crystal & symmetry & method & formation energy [eV/atom] \\
\hline
GaPt$_{2}$Y$_{3}$ & P4/mmm & rev-vdW-DF2 & -1.03 \\
ZnCd$_{5}$S$_{4}$Te$_{2}$ & P3m1 & DFT-r2SCAN & -0.69 \\